* FeRuO4 in P2_1/c: DFT (r2SCAN) magnetic moment 0.00 μB per atom
* NaAgI2 in I-42d: r2SCAN+rVV10 average volume per atom 38.6 Å³/atom
* Ti6RhIr in P2/m, no spin: DFT (PBE) E_f -0.49 eV per atom
* Sc2NiPtP2 in Pmn2_1: DFT (r2SCAN) magnetic moment 0.00 μB per atom